* barium zinc oxide in P3_121, no. 152, Li-for-Zn substitution (Li(Zn)), growth conditions most conducive to defect formation: r²SCAN with HSE06 band edges defect formation enthalpy with the Fermi energy at midgap 0.00 eV
* scandium orthotantalate in Pnc2, no. 30, W-for-Ta substitution (W(Ta)), growth conditions most conducive to defect formation: r²SCAN with HSE06 band edges (remark: further charges may be stable) defect formation enthalpy with the Fermi energy at midgap -0.75 eV
* Y2Ba2O5 in C2/m, no. 12, antisite Ba on the Y sublattice (Ba(Y)), growth conditions most conducive to defect formation: r²SCAN with HSE06 band edges (remark: further charges may be stable) defect formation enthalpy with the Fermi energy at midgap 0.02 eV
* Sr3GeO in Pnma, As on Ge's site, in the growth that favours it most: r²SCAN+rVV10 with HSE06 band edges (remark: further charges may be stable) defect formation enthalpy with the Fermi energy at midgap 0.19 eV
* Hf2Al2Ca2O9 in Pbcn, no. 60, antisite Hf on the Ca sublattice (Hf(Ca)), growth conditions most conducive to defect formation: r²SCAN with HSE06 band edges defect formation enthalpy with the Fermi energy at midgap -0.82 eV
* thulium dititanate in Fd-3m, no. 227, Mn-for-Ti substitution (Mn(Ti)), growth conditions most conducive to defect formation: r²SCAN with HSE06 band edges (remark: further charges may be stable) defect formation enthalpy with the Fermi energy at midgap 0.04 eV
* 3R-copper indium oxide, Mg-for-In substitution (Mg(In)), growth conditions most conducive to defect formation: r²SCAN with HSE06 band edges defect formation enthalpy with the Fermi energy at midgap 0.41 eV
* orthorhombic bismuth orthotantalate, Cr-for-Ta substitution (Cr(Ta)), growth conditions most conducive to defect formation: r²SCAN with HSE06 band edges defect formation enthalpy with the Fermi energy at midgap 1.00 eV